compound & case & theory & remark & Arrhenius activation energy of the reaction from the adsorbed state (250 °C) [eV] & log10 of the prefactor of the reaction from the adsorbed state in s⁻¹ (250 °C) & log10 of the rate constant of the reaction from the adsorbed state in s⁻¹ (250 °C) \\
\hline
amorphous SiO$_2$ with 4.1×10¹⁴ OH/cm² & reaction O-H* + SiH3Cl → O-SiH3* + HCl, 1.45 nm² slab cell, gas phase at 10 Pa & transition-state theory on r2SCAN+rVV10 & this method missed its lab check on sticking probabilities; one patch of a glass that a learned potential made; the adsorbed and transition states count from slightly different forms of the surface; the reference surface relaxed to a lower form; the slab has a lower form & 0.96 & 11.3 & 2.1 \\